First-principles data

Calculations on monoclinic (P21/c) HfO2 with La on 6.25% of the cation sites and compensating vacancies on 1.56% of the O sites (clamped to the polar phase's (001) plane at +3% biaxial strain, in its own lowest orientation, one quasi-random Hf30La2O63 cell) with HSE06 on r2SCAN+rVV10 geometries (remark: not checked against measurements) yield a highest filled level relative to the polar Pca21 film's (aligned at the anions) of 0.07 eV and a lowest empty level relative to the polar Pca21 film's (aligned at the anions) of 0.18 eV. Calculations on vacancy-compensated Er-doped Pca2₁ Hf<sub>0.5</sub>Zr<sub>0.5</sub>O<sub>2</sub>, Er on 6.25% of cation sites and vacancies on 1.56% of O sites (clamped to the polar phase's (111) plane at +2% biaxial strain, in its own lowest orientation, one quasi-random Hf15Zr15Er2O63 cell) with HSE06 on r2SCAN+rVV10 geometries (remark: not checked against measurements; 4f levels left out) yield a highest filled level relative to the polar Pca21 film's (aligned at the anions) of 0.00 eV and a lowest empty level relative to the polar Pca21 film's (aligned at the anions) of 0.00 eV.